Computed values

An ordered monolayer of the alkyne C10H18 (R-C≡CH → RCC* + ½ H2, R = octyl) on pristine Ni(111) (4.81 molecules per nm², 1 per cell) was studied in rev-vdW-DF2 (remark: not checked against measurements; uncertain by about 0.2 μB), where its FM slab spin moment difference, coated minus uncoated equals -1.4 μB per molecule.
Within r2SCAN+rVV10 on rev-vdW-DF2 geometries, an ordered monolayer of the phosphonic acid C18H39O3P (R-PO(OH)2 → RPO3H* + ½ H2, R = octadecyl) on bare Co(0001) (4.76 molecules per nm², 1 per cell) (remark: not checked against measurements; uncertain by about 0.2 μB) is found to have a FM slab spin moment difference, coated minus uncoated of 0.3 μB per molecule.